First-principles data

| Formula | Space group | System | Functional | Remark | Result |
|---|---|---|---|---|---|
| Ge4Si3C | P3m1 | - | DFT-PBEsol | - | average DOS within approximately ±0.4 eV of the Fermi level 0.120 states/eV per atom |
| Sn3MoS8 | R-3m | Sb substitutional on Sn, 1 of 6 replaced | DFT-r2SCAN | - | average DOS within approximately ±0.4 eV of the Fermi level 0.393 states/eV per atom |
| HfScW2VMo | Cm | - | DFT-PBEsol | - | average DOS within approximately ±0.4 eV of the Fermi level 1.139 states/eV per atom; formation energy referenced to the Imm2 phases of HfScW2Mo2 and HfScW2V2 -17.50 meV per atom |
| α-tin(II) oxide | P4/nmm | - | vdW-DF-cx | - | average DOS within approximately ±0.4 eV of the Fermi level 0.048 states/eV per atom |
| SnNbS2 | P6_3/mmc | O substitutional on S, 6.25% O-doped | DFT-r2SCAN | - | average DOS within approximately ±0.4 eV of the Fermi level 0.256 states/eV per atom |
| Mo2WTaP4 | Amm2 | neutral vacant P site (next to 3 Mo, 2 Ta and 1 W), 24 atoms/cell | DFT-PBEsol | - | average DOS within approximately ±0.4 eV of the Fermi level 0.533 states/eV per atom |
| TiZrHfN3 | P3m1 | neutral vacant Hf site, 24 atoms/cell | DFT-PBE | - | average DOS within approximately ±0.4 eV of the Fermi level 0.317 states/eV per atom |
| LiMg14Zr | Amm2 | neutral Mg vacancy (site 1 of 7), 32-atom cell | rev-vdW-DF2 | - | average DOS within approximately ±0.4 eV of the Fermi level 0.500 states/eV per atom |
| Cu2OSe | P-4m2 | - | DFT-PBE | - | average DOS within approximately ±0.4 eV of the Fermi level 0.419 states/eV per atom; G_VRH 9.79 GPa; Hill-averaged Young's modulus 28.37 GPa; stiffness matrix element C11 114.9 GPa; stiffness matrix element C12 57.21 GPa; stiffness matrix element C13 85.39 GPa |
| CrMoW2N4 | P-3m1 | neutral vacant Mo site, 32 atoms/cell | DFT-r2SCAN | doubtful | average DOS within approximately ±0.4 eV of the Fermi level 0.460 states/eV per atom |
| L12 Au3Pt | Pm-3m | - | SCAN | doubtful | average DOS within approximately ±0.4 eV of the Fermi level 0.435 states/eV per atom |
| WNbS3Se | P3m1 | P substitutional on S (site 2 of 3), 1 of 12 replaced | optB88-vdW | doubtful | average DOS within approximately ±0.4 eV of the Fermi level 0.480 states/eV per atom |
| NbHfO4 | P-4m2 | - | WC | doubtful | average DOS within approximately ±0.4 eV of the Fermi level 0.517 states/eV per atom |
| IrTiHf2Si4 | Pm | Zr substitutional on Hf (site 1 of 2), 12.5% Zr-doped | vdW-DF2 | - | average DOS within approximately ±0.4 eV of the Fermi level 0.479 states/eV per atom |
| Ag2BaAs2 | I4/mmm | - | DFT-PBE | - | average DOS within approximately ±0.4 eV of the Fermi level 0.348 states/eV per atom |
| Si4C3Ge | Amm2 | neutral Ge-on-Si antisite defect (next to 2 C), 32 atoms/cell | DFT-r2SCAN | - | average DOS within approximately ±0.4 eV of the Fermi level 0.095 states/eV per atom |
| Al3Ni2Co | P-3m1 | Au substitutional on Ni, 25% Au-doped | DFT-PBEsol | - | average DOS within approximately ±0.4 eV of the Fermi level 0.548 states/eV per atom |
| Ti3NbAl2C2 | P3m1 | N substituting for C (next to 3 Nb and 3 Ti), 1 in 8 | DFT-PBE | - | average DOS within approximately ±0.4 eV of the Fermi level 0.375 states/eV per atom |
| Ni4Pd3Pt2Fe3 | P2/m | Au substitutional on Pt, 1 of 4 replaced | DFT-PBEsol | - | average DOS within approximately ±0.4 eV of the Fermi level 0.930 states/eV per atom; near-E_F spin polarization -55.25 %; net spin magnetic moment per cell 27.26 μB; max. atomic spin moment m_s 3.092 μB |
| B3N2P | P3m1 | O substitutional on N (site 1 of 2), 5.56% O-doped | GFN1-xTB (tight binding) | - | average DOS within approximately ±0.4 eV of the Fermi level 0.065 states/eV per atom |
| ZnAuTiHf3 | Cm | - | optB88-vdW | - | average DOS within approximately ±0.4 eV of the Fermi level 0.645 states/eV per atom |
| Ta3SiC4 | P-43m | Ga substitutional on Ta, 16.7% Ga-doped | DFT (LDA) | doubtful: the average over energy may be far from the value at the Fermi level itself, and can even change the other way | average DOS within approximately ±0.4 eV of the Fermi level 0.456 states/eV per atom |
| TaTi3Si4 | Pmmm | - | LAK | - | average DOS within approximately ±0.4 eV of the Fermi level 0.514 states/eV per atom |
| Cu5ZnS4Te2 | P3m1 | P substituting for S (site 3 of 4), 25% P | PBE+D3(BJ) | - | average DOS within approximately ±0.4 eV of the Fermi level 0.450 states/eV per atom |
| Ga2AlPSb2 | P3m1 | neutral Al vacancy, 24-atom cell | DFT-PBEsol | - | average DOS within approximately ±0.4 eV of the Fermi level 0.316 states/eV per atom |
| Pd3CaO4 | Pm-3n | F substitutional on O, 1 of 16 replaced | DFT-PBE | - | average DOS within approximately ±0.4 eV of the Fermi level 0.216 states/eV per atom |
| AlB3P2Sb2 | Cmm2 | neutral vacant P site, 32 atoms/cell | DFT-PBEsol | - | average DOS within approximately ±0.4 eV of the Fermi level 0.151 states/eV per atom |
| WNbS4 | P-6m2 | neutral vacant S site (next to 3 Nb), 24 atoms/cell | optB86b-vdW | - | average DOS within approximately ±0.4 eV of the Fermi level 0.292 states/eV per atom |
| NbWSe4 | P-6m2 | - | PBE+D3(BJ) | - | average DOS within approximately ±0.4 eV of the Fermi level 0.401 states/eV per atom |
| Ta2NbRu9 | Cmmm | Pt substituting for Ru (site 2 of 4), 11.1% Pt | DFT-PBEsol | - | average DOS within approximately ±0.4 eV of the Fermi level 0.956 states/eV per atom |
| Al8Y3La | P-4m2 | neutral La-on-Y antisite defect (next to 12 Al and 4 Y), 24 atoms/cell | DFT-PBEsol | - | average DOS within approximately ±0.4 eV of the Fermi level 0.541 states/eV per atom |
| Ge3C | P2/m | - | WC | - | average DOS within approximately ±0.4 eV of the Fermi level 0.174 states/eV per atom |